Si(100)-(2×1):Cl with one Cl on each dimer atom, etch step Cl(g) → Cl (on the site's own Si), with the surface's Ge-Si (the named bond) parted (the first reaction of Cl• near the Si-Ge back bond of (*Ge)(*Si)SiCl2; once the site has reacted with 1 Cl2; Ge in place of one of the site's Si neighbours), simulation cell with a 1.18 nm² cross-section parallel to the surface by r²SCAN+rVV10 (remark: includes the strain of a crowded layer; the path was followed in a higher electronic state) -> r(Si–Cl) for the newly formed bond, product 2.05 Å
α-cristobalite SiO2(101) surface with a single-silanol density of 4.9 nm⁻², reaction O-AlEt2* + H2O → O-AlEt(OH)* + C2H6 (co-reactant's ligand exchange; following O-H* + AlEt3 → O-AlEt2* + C2H6; the grafted Al is bonded to one O and one OH of the surface), cell cross-section 1.63 nm² parallel to the surface by transition-state theory on HSE06-D3(BJ)//r²SCAN+rVV10 (remark: r2SCAN+rVV10 missed its lab check on barriers) -> log10(rate/s⁻¹) per free site from the gas at 1 Torr, 200 °C 4.3, log10(rate/s⁻¹) per free site from the gas at 1 Torr, 300 °C 3.7, log10(rate/s⁻¹) per free site from the gas at 1 Torr, 400 °C 3.4, lg(k/s⁻¹), adsorbed state → TS, at 100 °C 3.2, lg(k/s⁻¹), adsorbed state → TS, at 200 °C 5.1, lg(k/s⁻¹), adsorbed state → TS, at 300 °C 6.3
beta′-MoO3 (P21/c) by RPBE//rev-vdW-DF2 (remark: not checked against measurements) -> ΔH_f(298 K) from Mo(s) and O2(g, 1 bar), harmonic approximation -1.767 eV per atom
Ag (Fm-3m), Pd on Ag's site at the intrinsic stacking fault on (111) by r²SCAN (VASP) -> relaxation volume at a bulk-like site far from the fault plane -2.8 Å³
OH-terminated amorphous HfO2 (6.7 OH nm⁻²), tetrakis(dimethylamido)hafnium adsorbed on a full inhibitor layer of butanethiol (bound by BuSH + OH* → C4H9S* + H2O; 3.3 per nm²), less one molecule per cell,, cell footprint 1.19 nm² by transition-state theory on ωB97M-V//r²SCAN+rVV10 (remark: not checked against measurements; one patch of a glass that a learned potential made; with estimated vibrations) -> log10 of the molecular desorption rate constant in s⁻¹ at 150 °C 9.4, log10 of the molecular desorption rate constant in s⁻¹ at 250 °C 12.0
gas-phase dissociative ionization e⁻ + SnHMe2 → SnMe2 + H⁺ + 2 e⁻ by B2GP-PLYP-D3(BJ)//ωB97X-D3(BJ) (remark: not checked against measurements) -> thermodynamic energy threshold E_thr at 0 K 15.41 eV
Ti at the coincidence interface of Cu(111) with Ti(0001), most favourable solute site, one atom per 0.66 nm² of interface, 4:3 surface-cell matching, twisted by 30°, Ti lattice strained -0.6% and -0.6% by r²SCAN (remark: an idealized interface, with no sites tried inside the Ti) -> nearest Cu neighbour distance from the Ti solute 2.52 Å, nearest Ti neighbour distance from the Ti solute 2.57 Å, Hirshfeld-projected local moment on the Ti impurity atom 0.39 μB, Ti solute Voronoi volume 13.3 Å³
a-InGaZnO4 at a low density of 4.75 g/cm³, O vacancy (charge +1; the missing O was bonded to 1 In and 2 Ga; nearest metals In at 1.7 Å, Ga at 1.8 Å, Ga at 2.3 Å, Ga at 3.2 Å and Ga at 3.6 Å) by r²SCAN (remark: not checked against measurements; a learned potential made the glass; this form is never the stable one in HSE06) -> standard deviation of the complete electron paramagnetic resonance line shape from hyperfine coupling to indium, gallium and hydrogen nuclei 180.4 mT, RMS field spread σ_B of the whole In, Ga and H EPR hyperfine pattern about its center of gravity (largest single-nucleus contribution excluded) 57.5 mT, spin participation ratio (as a fraction of a cell of about 170 atoms) 0.053
clean TiN (100) facet, reaction W(CO)6 → W(CO)5* + CO*, cell footprint 1.16 nm² by optB88-vdW//r²SCAN+rVV10 (remark: not checked against measurements) -> reaction energy to the adsorbed products, relative to the separated reactants -1.41 eV
bare (110)-oriented RuAl surface, recoil ejection of Al from the surface, kick along the outward normal to the Al atom, which has 6 Al-Ru and 4 Al-Al bonds to the surface and lies 0.01 Å below the highest atom, 1.00 nm² cell at 0 K, one trajectory after a recoil of 7.821 eV by r²SCAN molecular dynamics -> mag. moment on the Al (atomic spheres, 67.28 fs) 0.00 μB, mag. moment on the Al (atomic spheres, 80.96 fs) 0.00 μB, mag. moment on the Al (atomic spheres, 100.01 fs) 0.00 μB
vacancy-compensated Mg-doped Pca2₁ ZrO2, Mg on 3.12% of cation sites and vacancies on 1.56% of O sites, (001) layer under equibiaxial strain of +1%, one Zr31MgO63 special quasi-random cell, domain-wall-free switching with interchange of spacer and polar sublayers by r²SCAN+rVV10 (remark: not checked against measurements) -> energy of the switched state referenced to the as-built state, dopants staying on the same sites 15.4 meV per formula unit, switched charge density along c divided by two (P_s) 46.2 μC cm⁻²
gaseous TaO(OMe), name: methoxooxotantalum by r²SCAN-D4//ωB97X-D3(BJ) -> ΔE_elec(triplet − singlet) 0.26 eV
layered hexagonal (held flat) AlN with Zn on 6.25% of the cation sites and compensating vacancies on 2.08% of the N sites, stress-free, one quasi-random Al45Zn3N47 cell by HSE06 on r²SCAN+rVV10 geometries (remark: this method missed its lab check) -> calculated band gap (counting any defect levels) 2.18 eV
wurtzite GaN with In on 33.3% of the cation sites, stress-free, one quasi-random Ga32In16N48 cell by DFT-LDA (remark: not checked against measurements) -> piezoelectrically stiffened longitudinal sound velocity along the c axis 7.18 km/s
OSG network (SiCOH) of composition Si27C18O45H54 with 1.5 silicon atoms per CH3 group, one HF molecule, at the bottleneck of one simulation cell, centered 2.19 Å from the nearest atom of the unperturbed glass, shortest guest–host contact H···H 1.87 Å by PBE0-D3(BJ) on r²SCAN+rVV10 geometries (remark: not checked against measurements; the glass is a bond-switching model; a lower path may be missing) -> permeation energy barrier ΔE_perm (top of the easiest pathway through the glass, with the free gas as zero) -0.16 eV, energy barrier for diffusion along the easiest path through the glass (highest point minus lowest-energy site) 0.33 eV
beta-Ga2O3 (C2/m), B at an interstitial site, at the global minimum of its migration energy profile by r²SCAN (remark: a rival form or path lies close; not checked against measurements) -> lowest eigenvalue of the elastic dipole tensor in charge state +3, with the Fermi level at the VBM (positive for lattice expansion) 3.4 eV, elastic dipole tensor, middle principal component, q = +3, E_F at VBM, positive if the defect expands the lattice 12.7 eV, elastic dipole tensor, max. principal value (q = +3, E_F at VBM, > 0 for expansion) 14.8 eV
SiIN(CH3)2* → SiN(CH3)2* + I* on the Si-terminated C54-TiSi2(111) surface by RPBE//rev-vdW-DF2 (remark: not checked against measurements) -> Δ_rE for separately adsorbed species 0.07 eV
gaseous SiH2(iPr)⁺, singlet, cation of: dihydrido(isopropyl)silicon by ωB97X-D3(BJ) -> r(Si-H) (center to ligand) 1.470 Å, r(Si-C) (center to ligand) 1.802 Å, θ_min(C–Si–H) 120 deg, maximum bond angle θ(C-Si-H) 121 deg, H–Si–H valence angle 119 deg
MoSi2 (I4/mmm), off-center S on Mo's site by r²SCAN (remark: not checked against measurements) -> ΔE_f relative to the most stable S site (Mo-rich limit set by E_f = 0 for a native defect) 7.72 eV, ΔE_f relative to the most stable S site (Si-rich limit set by E_f = 0 for a native defect) 0.00 eV, formation energy relative to the most stable S site, at the midpoint of the chemical potential range 3.30 eV
(0001)-oriented wurtzite-type AlN between B-terminated TiB2(0001) electrodes at zero bias, 8 cation layers in the film, TiB2 (AlB2 prototype) strained to the film's in-plane lattice, sharp-interface monodomain model, layers indexed from tail to head of P by r²SCAN+rVV10 (remark: not checked against measurements) -> local cation–anion polar displacement normal to the interface at cation plane 1 0.58 Å, local cation–anion polar displacement normal to the interface at cation plane 2 0.61 Å, local cation–anion polar displacement normal to the interface at cation plane 3 0.61 Å, local cation–anion polar displacement normal to the interface at cation plane 4 0.60 Å, local cation–anion polar displacement normal to the interface at cation plane 5 0.60 Å, local cation–anion polar displacement normal to the interface at cation plane 6 0.61 Å
Σ25 (710)[001] symmetric tilt grain boundary in β-Sn by r²SCAN (remark: r2SCAN puts another bulk phase lower; a lower structure may exist; may depend on the cell's size; the boundary is a wide layer) -> distance from the center of the largest interstitial hole to the nearest nucleus 2.72 Å
amorphous In-Ga-Zn-O (In:Ga:Zn = 5:1:6), O atom (bonded to 2 In and 2 Zn; 2.14 Å from the defect) at interstitial H (charge +1; as a hydroxyl; nearest metals Zn at 2.3 Å, In at 2.4 Å, In at 2.5 Å, Zn at 2.6 Å and In at 3.0 Å) by r²SCAN (remark: such values missed their lab check; a learned potential made the glass) -> C_Q (e²qQ/h) of ¹⁷O 2.48 MHz, quadrupolar asymmetry parameter η_Q 0.82
2H-MoS2 (P63/mmc), Sn-for-S substitution by DD-RSH-CAM (remark: a charge may not be stable) -> charge-state transition level (+1/0) referenced to the VBM 0.04 eV, charge-state transition level (+1/0) under the CBM 1.43 eV
AlH2(N(CH3)2)* → AlH2* + N(CH3)2* on Al/Co-terminated CoAl(110) by r²SCAN+rVV10//rev-vdW-DF2 (remark: this method puts whole depositions too far uphill; the slab's lower magnetic state isn't used) -> Δ_rE for separately adsorbed species 0.72 eV
gaseous SiEt(OMe)⁺, doublet, cation of: ethyl(methoxo)silicon by ωB97X-D3(BJ) -> net atomic charge of silicon in the Hirshfeld scheme 0.70 e, charge on the ethyl moiety from Hirshfeld population analysis 0.21 e, methoxo ligand charge (Hirshfeld) 0.09 e, Hirshfeld ρ_s(Si) 0.66, Hirshfeld spin density on the ethyl group 0.23, methoxido ligand spin population from Hirshfeld analysis 0.11
IrF6 + Zn → IrF5 + ZnF reaction with all species adsorbed on Ir(111) by harmonic transition-state theory on RPBE//rev-vdW-DF2 -> log10(k_f/s⁻¹) at 200 °C, per site at unit coverages 8.7, log10(k_f/s⁻¹) at 300 °C, per site at unit coverages 9.3, log10(k_f/s⁻¹) at 400 °C, per site at unit coverages 9.7, log10 of the backward rate constant in site⁻¹ s⁻¹ at 300 °C and unit coverages -3.2
a-SiCN:H with 39 at.% H (modeled as Si36N22C28H54), reaction Si-C + NH3 → Si-NH2 + H-C of one molecule with one Si-C bond, site-averaged over 3 representative bonds by r²SCAN on r²SCAN+rVV10 geometries (remark: barely checked against measurements; the glass is a bond-switching model; probably about 0.2 eV too low, to judge by coupled cluster on molecules) -> saddle-point energy (isolated molecule + pristine glass taken as zero) 3.18 eV, energy barrier relative to the most stable pre-reaction complex at the bond 3.16 eV
the aqueous equilibrium [Zn(H2O)6]²⁺ + F⁻ ⇌ [ZnF(H2O)5]⁺ + H2O by ωB97M-V/SMD//B3LYP-D4 with no outer waters (remark: this method missed its lab check; the method's mean absolute error on like measurements is 8.1 log units) -> lg K for complex formation at 25 °C 13.2, standard reaction free energy ΔG° at 25 °C -75.2 kJ mol⁻¹
amorphous In-Ga-Zn-O (In:Ga:Zn = 3:1:2), Zn atom (bonded to 4 O; 2.67 Å from the defect) at interstitial H (charge -1; as H on metal; nearest metals Zn at 1.6 Å, In at 2.1 Å, Zn at 2.6 Å, Zn at 2.7 Å and Zn at 3.1 Å) by HSE06 on r²SCAN geometries (remark: such values missed their lab check; a learned potential made the glass; usually not the lowest form at this charge) -> zinc-67 quadrupolar coupling C_Q 34.1 MHz
Ru(0001) with 1 ML of H in fcc sites, C atom (in C9H24NO3Si, which has no bond to the surface; bonded to 2 H, O and C; 3.9 Å above the adsorbate-free surface's top heavy atom) of reacted (3-aminopropyl)triethoxysilane (turned into C9H24NO3Si (with H from the slab, with no bond to the surface)), coverage = 0.63/nm2 by RPBE ΔSCF on r²SCAN+rVV10 geometries (remark: its lab check passed, but had no case like this; other products may be lower; the hole is probably overscreened in this small cell) -> C 1s core-electron binding energy (CEBE) from E_F on a scale anchored to one measured line 286.69 eV
gas-phase reaction Pt(CO)3 → Pt(CO)2 + CO by ωB97M-V//PBE0-D3(BJ) (remark: not checked against measurements) -> reaction enthalpy for bond cleavage at 298 K 81.9 kJ mol⁻¹, Δ_rG (298 K, 1 bar) 38 kJ mol⁻¹, Δ_rG (500 K, 1 bar) 8 kJ mol⁻¹, Δ_rG (700 K, 1 bar) -23 kJ mol⁻¹
Cl-atom loss on electron ionization of gaseous GeHCl2 (products: GeHCl⁺ + Cl + 2 e⁻) by r²SCAN-D4//ωB97X-D3(BJ) (remark: not checked against measurements) -> thermodynamic energy threshold E_thr at 0 K 12.05 eV